## rhombohedral KBiTe2 (R-3m)
r2SCAN+D4 results
calculated minimum direct energy gap: 1.665 eV

## cotunnite-type SnCl2, point defect Au_Sn, 1 in every 8 substituted
GGA-PBEsol results
net magnetic moment of the simulation cell (spin only): 1 μB
max. atomic spin moment ms: 0.366 μB

## (101) tetragonal Cu4Al surface (I4/m), 9.2 Å thick
HSE06 hybrid DFT results
remark: doubtful: it includes the strain energy of another functional's geometry
surface energy per unit area: 1.59 J m-2

## tetragonal ZrVN2 (P4/mmm)
SCAN results
net spin moment: 0.55 μB/atom